DFT results

[r2SCAN+rVV10 on rev-vdW-DF2 geometries] pristine Ni(111), ordered monolayer of the thiol C12H26S (R-SH → RS* + ½ H2, R = dodecyl) (remark: this kind of calculation missed its lab check; at one density or more, not fully relaxed): most stable coverage by energy per molecule (among 3.85, 4.81 and 5.5) = 5.50 molecules/nm²